{"compound": "H-terminated Si(110) (apart from the reaction site)", "system": "band of the Si-H stretch of SiH3 bonded to Ge (2 modes per cell) at the reacting site after the step SiH4(g) → SiH3* + H* (at two bonded surface atoms (bare Ge and bare Ge)), cell covering 1.3 square nanometres", "method": "rev-vdW-DF2", "remark": "the product may have lower forms", "average bond length for the stretching mode [Å]": 1.497}
{"compound": "amorphous SiO2 with 4.1 OH/nm²", "system": "band of the antisymmetric Mo-Cl stretch of Cl bonded to Mo (mixed with the skeletal bend at Mo bonded to four Cl and two O; skeletal bend at Si bonded to four O; 2 modes per cell) at the reacting site before the step O-H* + O-MoCl4* → (O)2MoCl3* + HCl (earlier: MoCl5 binds at O-H and loses Cl as HCl), cell covering 1.5 square nanometres", "method": "rev-vdW-DF2", "remark": "one small patch, and a learned potential made the glass", "average bond length for the stretching mode [Å]": 2.358}